Simulation summary

compound & symmetry & case & theory & remark & result & expt. \\
\hline
alpha-Zr & P6$_3$/mmc, No. 194 & - & PBE & - & N(E) within ~0.4 eV of E$_F$ 1.123 states/eV per atom; Drude plasma energy ħω_p averaged over directions 3.954 eV; basal-plane Drude plasma energy ħω_p 3.810 eV; c-axis Drude plasma frequency 4.227 eV; product of resistivity and electron mean free path, averaged over directions 13.68 10⁻¹⁶ Ω m²; in-plane ρ$_0$ × λ (⊥ c) 16.00 10⁻¹⁶ Ω m² & - \\
orthorhombic GaScN$_2$ & Pmc2$_1$, No. 26 & (010) facet, 5.9 Å slab & PBE & doubtful: it includes the strain energy of another functional's geometry & γ$_{surf}$ 1.60 J/m^2 & - \\
orthorhombic AlGa$_2$AsSb$_2$ & Imm2, No. 44 & - & HSE06@PBE & - & calculated largest E$_g$ near the Fermi energy 0.953 eV; calculated energy separation between the highest filled and lowest empty states 0.953 eV & - \\
antifluorite K$_2$O & - & (110) facet, 9.0 Å slab & r2SCAN+D3(BJ)-ATM & - & EA 1.06 eV & - \\
PbIBr & - & sheet & PBE & - & EA 4.29 eV & - \\
monoclinic GaInS$_3$ & Cc, No. 9 & - & PET-OMAD-S (machine-learned potential) & - & frequency of the lowest Γ-point optical mode (negative values denote imaginary frequencies) 52.74 cm⁻¹ & - \\
Bi3SbTe6 & Cm & sheet, 1 layer & PBE+D3 & - & EA 4.25 eV & - \\
geikielite (MgTiO3) & R-3 & - & PBE & - & a-axis lattice constant 5.096 Å; lattice parameter c 14.03 Å & a = 5.054, c = 13.905 Å (geikielite, powder, 298 K, after cooling from 890 C, X-ray diffraction) \\
InGa5P5As & P3m1 & Ti substituting for Ga (site 4 of 5), 20% Ti & PBEsol & - & total spin magnetic moment of the cell 0.999 μ_B; largest atomic spin magnetic moment 0.738 μ_B & - \\
tetragonal WNbO$_4$ & P$\bar{4}$2$_1$m, No. 113 & - & PBE & - & calculated band gap E$_g$ 0.00 eV & - \\
rhombohedral AlNi & R$\bar{3}$m, No. 166 & (11$\bar{2}$0) facet, 8.1 Å slab & LDA & - & γ$_{surf}$ 2.09 J/m^2 & - \\
yuanjiangite (SnAu) & - & (11$\bar{2}$0) facet, 6.5 Å slab & LDA & - & N(E) within ~0.2 eV of E$_F$ 0.692 states/eV per atom & - \\
trigonal Al$_3$InN$_4$ & P3m1, No. 156 & - & HSE06@PBE & - & calculated band gap E$_g$ 2.58 eV & - \\
L11 CuPt & R$\bar{3}$m, No. 166 & Ag on the Cu site ($\mathrm{Ag_{Cu}}$), dopant: Ag, 6.25% & PBEsol & - & a-axis lattice constant 2.712 Å; lattice parameter c 12.82 Å; mean dopant–neighbour distance over the 12 closest atoms 2.723 Å; lattice volume change on a per-atom basis 1.066 % & - \\
W2Ta2S3Te5 & P3m1 & - & LDA & - & calculated band gap E$_g$ 0.00 eV & - \\
orthorhombic Sn$_3$PbO$_4$ & Amm2, No. 38 & sheet, 1 ML & LDA & - & E$_{form}$ -1.25 eV per atom & - \\